Simulation summary

According to r²SCAN+rVV10, Gd2IrTe in P2_1/m has a mean atomic volume of 26.3 Å³ per atom.
At the DFT-r2SCAN level, SrCu9Al4(1 0 0) surface in I4/mcm shows an E_surf of 1.52 J/m^2.
At the DFT-r2SCAN level, Y2RuRh(1 1 1) surface in Fm-3m shows an E_surf of 1.69 J/m^2.
At the r²SCAN+U level, HgMnWO6 in P312 shows a calculated band gap Eg of 1.69 eV.